Computed values

MnNiCu2 (space group I4/mmm), (100) surface, 7.0 Å film by r2SCAN → work function 4.31 eV
TaV5Ni2 (space group P-4m2) by r2SCAN → density of states within about 0.4 eV of the Fermi level 1.254 states/eV per atom, energy of mixing from Ta3Ni and V3Ni in the Pm-3n structure 26.63 meV/atom